At the r2SCAN+rVV10 level, Lu-doped tetragonal (P42/nmc) HfO$_2$ with Lu on 6.25% of cation sites and compensating vacancies on 1.56% of O sites (Hf$_{30}$Lu$_2$O$_{63}$ SQS supercell, one configuration, matched to the polar phase's (001) plane at +2% biaxial strain, own lowest-energy orientation) (remark: the tetragonal cell is distorted, and is tetragonal only on average) shows a mean Born dynamical charge of Lu of 3.90 e, a mean Born dynamical charge of Hf of 5.13 e and a mean Born dynamical charge of O of -2.57 e.